crystal	space group	method	unit cell dimension a [Å]	lab value
TlEr	Pm-3m	DFT (PBEsol)	3.765	a = 3.704 Å (CsCl type)